4H-SiC (P6$_3$mc), interstitial F atom paired with N replacing C, 4H, C(k) site, q = +1, S = 1/2, approx. Cs symmetry by DD-PBE0 on HSE06 geometries (remark: this charge is never the stable one) -> N↑ − N↓ summed over all C atoms 0.27 electrons, N↑ − N↓ summed over all F atoms 0.08 electrons, N↑ − N↓ summed over all N atoms 0.61 electrons, N↑ − N↓ summed over all Si atoms 0.04 electrons
oxygen vacancy (V_O) in amorphous indium zinc oxide with In:Zn = 1:1, 162-atom supercell, sample 7 by HISS (remark: a learned potential made the glass; not checked against measurements) -> +2/0 transition level depth below the conduction band edge, from the global-minimum site of each charge state -0.19 eV
ordered Hf$_{0.5}$Zr$_{0.5}$O$_2$ (P$\bar{1}$), interstitial W atom, alloy with ordered site occupancies by r²SCAN -> Q$_{Bader}$(W), q = +6 2.98 e, Q$_{Bader}$(W), q = +5 2.69 e, Q$_{Bader}$(W), q = +3 2.04 e, Q$_{Bader}$(W), q = +2 1.71 e, Q$_{Bader}$(W), q = +1 1.30 e, Q$_{Bader}$(W), q = 0 0.99 e
gaseous Mo(NtBu)H⁻, triplet, anion of: (tert-butylimido)hydridomolybdenum by ωB97X-D3(BJ) (remark: a ground state's spin is unsure) -> Hirshfeld charge q(Mo) -0.18 e, tert-butylimide ligand charge (Hirshfeld) -0.53 e, Hirshfeld charge of the lone H atom attached to the central Mo atom -0.28 e, spin population (Hirshfeld) of the molybdenum atom 2.08, integrated Hirshfeld spin density on the tert-butylimido ligand -0.09, Hirshfeld spin population ρ$_{spin}$ of the single-atom H substituent on the central Mo 0.01
amorphous Ga$_2$O$_3$, O atom (bonded to 3 Ga; 2.97 Å from the defect) at interstitial H (charge -1; as a hydroxyl; nearest metals Ga at 2.4 Å, Ga at 2.4 Å, Ga at 2.8 Å, Ga at 3.0 Å and Ga at 3.3 Å) by LAK on r2SCAN geometries (remark: such values missed their lab check; a learned potential made the glass; metals trap two of the electrons, and in HSE06 such forms are almost never as stable as charge +1; includes a lasting rearrangement of the glass) -> ¹⁷O quadrupolar coupling constant C_Q 5.11 MHz
F on O's site in amorphous In-Ga-Zn oxide (In:Ga:Zn = 1:3:2), at an O site originally bonded to Ga at 1.84 Å, Ga at 1.85 Å, Zn at 1.99 Å, Fermi level at the conduction band minimum, against ½F2 and ½O2 by HISS (remark: a learned potential made the glass; not checked against measurements; one site in one model) -> formation energy at charge +1 0.52 eV
m-ZrO$_2$, As replacing O, charge +1, on the O site with 3 Zr at 2.05 to 2.16 Å, atom: O with 1 As at 1.97 Å and 3 Zr at 2.13 to 2.35 Å, 2.0 Å from the defect by r²SCAN -> ground-state partial charge on oxygen from Bader analysis -1.27 e, Bader charge difference Δq of O (defective minus pristine crystal) 0.03 e
SiF$_3$CH$_3$ on the Si-terminated (111) surface of NiSi$_2$ by rev-vdW-DF2 (remark: this method missed its lab check) -> E$_{ads}$ (negative if bound) -0.27 eV, E$_{form}$ using CH$_4$, SiH$_4$, HF and H$_2$ gases as references -4.13 eV